Calculated properties

DFT (r2SCAN) predicts that the LaAuZn2In(100) surface (I-4m2) (film 8.7 angstroms in thickness) has a calculated band-gap energy of 0.0 eV.
DFT-PBEsol gives Mg substituting for Bi in AuBiOS (Cmme) (1 in 8) a substitution energy of -2.0 eV.